DFT results

## rhombohedral SrBaNI (R3m, No. 160)
PET-OMAD-S (machine-learned potential) results
G$_{VRH}$: 20.81 GPa
Young's modulus E in the Hill approximation: 52.98 GPa
stiffness matrix element C11: 69.91 GPa
stiffness matrix element C12: 25.18 GPa
stiffness matrix element C13: 22.44 GPa
stiffness matrix element C33: 70.65 GPa

## orthorhombic TaZrSiGe (Pmn2$_1$, No. 31)
PET-OMat-S (machine-learned potential) results
G$_{VRH}$: 35.18 GPa
Young's modulus E in the Hill approximation: 94.63 GPa

## cubic ruthenium silicide (RuSi$_2$) (Fm-3m, No. 225)
PET-OMat-S (machine-learned potential) results
remark: doubtful: the cell is unstable against strain in DFT
G$_{VRH}$: 43.75 GPa
Young's modulus E in the Hill approximation: 120.8 GPa
stiffness matrix element C11: 214.8 GPa
stiffness matrix element C12: 145.2 GPa
stiffness matrix element C44: 51.01 GPa

## Na2Ca3Te4 (P-43m)
PET-OMAD-S (machine-learned potential) results
G$_{VRH}$: 4.66 GPa
Young's modulus E in the Hill approximation: 12.88 GPa
stiffness matrix element C11: 26.04 GPa
stiffness matrix element C12: 14.43 GPa
stiffness matrix element C44: 4.02 GPa

## monoclinic titanium hafnium niobium oxide (TiHf$_2$NbO$_8$) (C2/m, No. 12)
PET-OMat-S (machine-learned potential) results
G$_{VRH}$: 91.43 GPa
Young's modulus E in the Hill approximation: 239.7 GPa
polycrystalline Poisson's ratio ν (Hill average): 0.311
polycrystalline longitudinal sound velocity: 6.828 km s⁻¹
aggregate shear-wave velocity V$_S$: 3.579 km s⁻¹
elastic-constant Debye temperature T$_D$: 518.7 K

## chalcopyrite SnCdAs$_2$
DFT (PBEsol) results
G$_{VRH}$: 23.55 GPa
Young's modulus E in the Hill approximation: 61.82 GPa
stiffness matrix element C11: 75.89 GPa
stiffness matrix element C12: 44.92 GPa
stiffness matrix element C13: 44.59 GPa
stiffness matrix element C33: 74.64 GPa
experimental value: Young's modulus 75.3 GPa

## cubic ordered Cd$_{0.75}$Hg$_{0.25}$S (P-43m, No. 215)
DFT-LDA results
G$_{VRH}$: 17.75 GPa
Young's modulus E in the Hill approximation: 48.79 GPa
stiffness matrix element C11: 77.60 GPa
stiffness matrix element C12: 57.99 GPa
stiffness matrix element C44: 26.41 GPa

## ZrSiTe (P4/nmm)
PBE+D3(BJ) results
G$_{VRH}$: 60.60 GPa
Young's modulus E in the Hill approximation: 144.5 GPa
stiffness matrix element C11: 202.2 GPa
stiffness matrix element C12: 50.24 GPa
stiffness matrix element C13: 55.69 GPa
stiffness matrix element C33: 70.68 GPa

## orthorhombic AuNiCd$_2$Pb$_2$ intermetallic (F222, No. 22)
SevenNet-l3i5 (machine-learned potential) results
G$_{VRH}$: 11.19 GPa
Young's modulus E in the Hill approximation: 31.50 GPa

## hexagonal AlBNP (P-6m2, No. 187)
DFT-LDA results
G$_{VRH}$: 51.15 GPa
Young's modulus E in the Hill approximation: 127.8 GPa
stiffness matrix element C11: 441.2 GPa
stiffness matrix element C12: 155.1 GPa
stiffness matrix element C13: 6.65 GPa

## chalcopyrite GaAgS$_2$
DFT-LDA results
G$_{VRH}$: 23.09 GPa
Young's modulus E in the Hill approximation: 63.14 GPa
stiffness matrix element C11: 101.6 GPa
stiffness matrix element C12: 72.50 GPa
stiffness matrix element C13: 68.48 GPa
experimental value: shear modulus 19 GPa, Young's modulus 52 GPa, C11 87.9 GPa (tetragonal, single crystal, 298 K), C12 58.4 GPa (chalcopyrite, Brillouin scattering), C13 59.2 GPa (tetragonal, single crystal, 298 K)

## monoclinic PdNiCuAg intermetallic (Cm, No. 8)
EAM (force field) results
G$_{VRH}$: 36.02 GPa
Young's modulus E in the Hill approximation: 99.46 GPa
polycrystalline Poisson's ratio ν (Hill average): 0.381
polycrystalline longitudinal sound velocity: 4.333 km s⁻¹
aggregate shear-wave velocity V$_S$: 1.902 km s⁻¹
elastic-constant Debye temperature T$_D$: 265.1 K